Simulation summary

crystal & theory & remark & result & measured \\
\hline
P-6m2 LiPd(0001) on R-3c GaF3(0001) & r2SCAN+rVV10 & this method failed a lab check: work of separation & work per unit area to separate the interface into two free surfaces 2.93 J/m² & - \\
Hf5Si3 on Si(111) & r2SCAN with HSE06 band edges & this method failed its lab check & n-SBH 0.47 eV; p-SBH 0.65 eV & - \\
β-TeO$_3$ (01-12) on top of tetragonal HfO$_2$ (001) & r2SCAN+rVV10 & - & work per unit area to separate the interface into two free surfaces 2.62 J/m²; shortest interatomic distance across the interface 1.91 angstrom; potential step due to the interface dipole 1.35 eV & - \\
Fd-3m Gd2Ti2O7(110) on P-4m2 InGaP2(100) [zincblende (110)] & r2SCAN+rVV10 with HSE06 band edges & 4f levels left out & valence band offset (Gd$_2$Ti$_2$O$_7$ relative to InGaP$_2$) -2.73 eV; conduction band offset (Gd$_2$Ti$_2$O$_7$ relative to InGaP$_2$) -0.02 eV & - \\
Hf (0001) in contact with baddeleyite-type HfO$_2$ (001) & r2SCAN+rVV10 & this method failed a lab check: a work of adhesion's change between two substrates & reversible work per unit area to separate the interface into two free surfaces 2.66 J/m²; W$_{adh}$ (upper limit 2 × metal surface energy) 2.66 J/m²; contact angle 77 ° & - \\
Fm-3m RaF2(110) on R-3 Ba2BiSbO6(10-14) & r2SCAN+rVV10 & - & work per unit area to separate the interface into two free surfaces 0.59 J/m²; shortest interatomic distance across the interface 2.69 angstrom; potential step due to the interface dipole -1.74 eV & - \\
La(001) on Hf-ended SrHfO3(010) (orthorhombic perovskite structure) & r2SCAN+rVV10 with HSE06 band edges & - & n-SBH 0.81 eV & - \\
GaSb/AlSb heterojunction on a (001) GaSb substrate & HSE06+SOC & - & conduction band offset (AlSb relative to GaSb) 0.417 eV; valence band offset (GaSb relative to AlSb) 0.450 eV; calculated band gap E$_g$ of GaSb 0.589 eV; calculated band gap E$_g$ of AlSb 1.456 eV & the interface of GaSb with AlSb: conduction band offset = 0.487 eV (AlSb's edge is the higher, 300 K), valence band offset = 0.4 eV (GaSb's edge is the higher, superlattice) \\
CuAl2 on SiGe(001) & r2SCAN meta-GGA & - & energy per unit interface area 0.96 J/m² & - \\
FeB4 on Si(111) & r2SCAN meta-GGA & - & energy per unit interface area 1.19 J/m² & - \\
rhombohedral NaTmS$_2$ (10-14) on top of cubic Rb$_2$Te (110) & r2SCAN+rVV10 & - & work per unit area to separate the interface into two free surfaces 0.34 J/m²; shortest interatomic distance across the interface 3.13 angstrom; potential step due to the interface dipole 0.62 eV & - \\
single-layer GaS/PtTe & r2SCAN+rVV10 with HSE06 band edges & this method failed a lab check: a barrier's change between two contacts, against spectra & n-SBH 1.171 eV; p-SBH 2.104 eV & - \\
amorphous HfO$_2$ covered by crystalline Ti$_3$Mg, with 2 interfacial O atoms per nm² & r2SCAN with HSE06 band edges & a learned potential made the glass; doubtful & p-SBH 4.555 eV & - \\
amorphous ZrO$_2$ covered by crystalline ReZr, with 2 interfacial O atoms per nm² & r2SCAN with HSE06 band edges & a learned potential made the glass; doubtful & p-SBH 4.161 eV & - \\
tetragonal Zr$_5$Te$_4$ (110) contact on cubic GaAs (110) & r2SCAN+rVV10 with HSE06 band edges & this method failed a lab check: a barrier's change between two metals on one substrate & n-SBH 0.70 eV; p-SBH 0.61 eV & - \\
L10 NbIr (100) contact on tetragonal Ga$_2$AsP (100) [zincblende (110)] & r2SCAN+rVV10 with HSE06 band edges & this method failed a lab check: a barrier's change between two metals on one substrate & n-SBH 1.02 eV; p-SBH 0.74 eV & - \\